Calculated properties

When EuMg (space group Pm-3m) is calculated with DFT-r2SCAN, the shear modulus is 17.7 GPa and the Young's modulus of elasticity is 43 GPa.

We ran DFT-r2SCAN on LiTaO2 (space group P63/mmc) and found that its compression modulus is 176 GPa.

We ran DFT-r2SCAN on IrO2F2 (space group Fdd2) and found that its ρ is 7.37 g/cm^3, its energy relative to competing phases is 29 meV per atom, its cohesive energy (E_coh) is 4.03 eV per atom and its D(EF) is 0.26 per eV per atom.

When B2O3 (boron trioxide) (space group C2) (temperature: 300) is calculated with Boltzmann equation in PET-MAD, on a structure that the potential relaxed and DFT didn't, the proportion of lattice thermal conductivity due to interband phonon tunnelling at 300 K (Boltzmann transport, machine-learned interatomic potential) is 22 %, the four-phonon scattering fraction for heat-carrying phonons at 300 K (BTE, MLIP) is 10 % and the phonon mean free path at which the normalized cumulative κL reaches 0.5 (BTE with an MLFF, T = 300 K) is 4.7 nm.